First-principles data

Q: What does LAK on r²SCAN+rVV10 geometries give for 2H-WS2 (P63/mmc) with Tc on 4.17% of the W sites (7.7×10²⁰ cm⁻³) (bulk layered crystal, periodic array of neutral dopants, at the undoped r2SCAN+rVV10 lattice, site symmetry mm2, no spin-orbit coupling) (remark: not checked against measurements; another form is close in energy, and other methods may prefer it)?
A: The calculated mean energy of the majority-spin impurity band in the gap (above the valence band edge) is 0.62 eV, the calculated bottom of the majority-spin impurity band in the gap (above the valence band edge) is 0.46 eV, the calculated top of the majority-spin impurity band in the gap (above the valence band edge) is 0.69 eV, the filling of the majority-spin impurity band in the gap is 100 %, the share on Tc of the majority-spin impurity band in the gap is 32 % and the share on Tc's neighbors of the majority-spin impurity band in the gap is 16 %.

Q: What does r²SCAN give for InP (F-43m) with C on 1.56% of the In sites (3.1×10²⁰ cm⁻³) (periodic array of neutral dopants, at the undoped r2SCAN+rVV10 lattice, site symmetry 3m, no spin-orbit coupling) (remark: not checked against measurements; another form is close in energy, and other methods may prefer it)?
A: The calculated mean energy of the majority-spin impurity band in the gap (above the valence band edge) is 0.28 eV, the calculated bottom of the majority-spin impurity band in the gap (above the valence band edge) is 0.21 eV, the calculated top of the majority-spin impurity band in the gap (above the valence band edge) is 0.31 eV, the filling of the majority-spin impurity band in the gap is 100 %, the share on C of the majority-spin impurity band in the gap is 25 % and the share on C's neighbors of the majority-spin impurity band in the gap is 19 %.

Q: What does LAK on r²SCAN geometries give for heavily doped Si (Fd-3m) with Mg substituting for 0.781% of the host atoms (3.9×10²⁰ cm⁻³) (neutral dopants on a regular lattice, r2SCAN cell of the dopant-free crystal, SOC off) (remark: not checked against measurements; its carriers are neither clearly free nor bound; the valence band edge is ill-defined)?
A: The calculated mean energy of the majority-spin impurity band in the gap (above the valence band edge) is 0.06 eV, the calculated bottom of the majority-spin impurity band in the gap (above the valence band edge) is 0.01 eV, the calculated top of the majority-spin impurity band in the gap (above the valence band edge) is 0.18 eV, the filling of the majority-spin impurity band in the gap is 100 %, the share on Mg of the majority-spin impurity band in the gap is 4 % and the share on Mg's neighbors of the majority-spin impurity band in the gap is 26 %.

Q: What does HSE06 on r²SCAN geometries give for Si3Ge (P-4m2) with Mg on 2.08% of the Si sites (7.5×10²⁰ cm⁻³) (ordered alloy, periodic array of neutral dopants, site beside 2 Si and 2 Ge, at the undoped r2SCAN lattice, site symmetry mm2, no spin-orbit coupling) (remark: not checked against measurements; its carriers are neither clearly free nor bound; the valence band edge is ill-defined)?
A: The calculated mean energy of the majority-spin impurity band in the gap (above the valence band edge) is 0.16 eV, the calculated bottom of the majority-spin impurity band in the gap (above the valence band edge) is -0.01 eV, the calculated top of the majority-spin impurity band in the gap (above the valence band edge) is 0.29 eV, the filling of the majority-spin impurity band in the gap is 40 %, the share on Mg of the majority-spin impurity band in the gap is 3 % and the share on Mg's neighbors of the majority-spin impurity band in the gap is 30 %.

Q: What does HSE06 on r²SCAN geometries give for Mo_Sn-doped Zn₂SnO₄ (P₄₁₂₂) at 25% site fraction, 3.1×10²¹ Mo/cm³ (neutral dopants on a regular lattice, r2SCAN cell of the dopant-free crystal, SOC off) (remark: not checked against measurements)?
A: The calculated mean energy of the majority-spin impurity band in the gap (above the valence band edge) is 1.79 eV, the calculated bottom of the majority-spin impurity band in the gap (above the valence band edge) is 1.65 eV, the calculated top of the majority-spin impurity band in the gap (above the valence band edge) is 1.92 eV, the filling of the majority-spin impurity band in the gap is 100 %, the share on Mo of the majority-spin impurity band in the gap is 71 % and the share on Mo's neighbors of the majority-spin impurity band in the gap is 18 %.

Task: estimate the HSE06 on r²SCAN geometries result for the 4H polytype of SiC (P6₃mc) in which magnesium occupies 1.56% of the carbon sites (7.6×10²⁰ dopants per cm³) (periodic dopant array (neutral), hexagonal site, first shell 4 Si, lattice not relaxed for doping (undoped r2SCAN), Cs point group at the site, without SOC) (remark: not checked against measurements; another form is close in energy, and other methods may prefer it).
Answer: calculated mean energy of the majority-spin impurity band in the gap (above the valence band edge) 1.54 eV, calculated bottom of the majority-spin impurity band in the gap (above the valence band edge) 1.26 eV, calculated top of the majority-spin impurity band in the gap (above the valence band edge) 1.78 eV, filling of the majority-spin impurity band in the gap 100 %, share on Mg of the majority-spin impurity band in the gap 6 % and share on Mg's neighbors of the majority-spin impurity band in the gap 38 %

Task: estimate the LAK on r²SCAN geometries result for AlP (space group F-43m) doped with 7.6×10²⁰ cm⁻³ O occupying 3.12% of the P sublattice (ordered neutral dopants, r2SCAN lattice parameters of the pristine host, site symmetry 3m, spin-orbit coupling neglected) (remark: not checked against measurements).
Answer: calculated mean energy of the majority-spin impurity band in the gap (above the valence band edge) 1.49 eV, calculated bottom of the majority-spin impurity band in the gap (above the valence band edge) 1.32 eV, calculated top of the majority-spin impurity band in the gap (above the valence band edge) 1.54 eV, filling of the majority-spin impurity band in the gap 100 %, share on O of the majority-spin impurity band in the gap 13 % and share on O's neighbors of the majority-spin impurity band in the gap 37 %

Q: What does LAK on r²SCAN geometries give for GaAlAs2 (P-4m2) with C on 12.5% of the Al sites (1.4×10²¹ cm⁻³) (ordered alloy, periodic array of neutral dopants, at the undoped r2SCAN lattice, no spin-orbit coupling) (remark: not checked against measurements)?
A: The calculated mean energy of the majority-spin impurity band in the gap (above the valence band edge) is 1.26 eV, the calculated bottom of the majority-spin impurity band in the gap (above the valence band edge) is 0.82 eV, the calculated top of the majority-spin impurity band in the gap (above the valence band edge) is 1.40 eV, the filling of the majority-spin impurity band in the gap is 89 %, the share on C of the majority-spin impurity band in the gap is 21 % and the share on C's neighbors of the majority-spin impurity band in the gap is 40 %.

Task: estimate the TASK on r²SCAN geometries result for the F-43m phase of BP with O-for-P substitution at 3.12% of the P positions (doping level 1.3×10²¹ cm⁻³) (ordered neutral dopants, r2SCAN lattice parameters of the pristine host, site symmetry 3m, spin-orbit coupling neglected) (remark: not checked against measurements).
Answer: calculated mean energy of the majority-spin impurity band in the gap (above the valence band edge) 0.63 eV, calculated bottom of the majority-spin impurity band in the gap (above the valence band edge) 0.50 eV, calculated top of the majority-spin impurity band in the gap (above the valence band edge) 0.71 eV, filling of the majority-spin impurity band in the gap 100 %, share on O of the majority-spin impurity band in the gap 6 % and share on O's neighbors of the majority-spin impurity band in the gap 41 %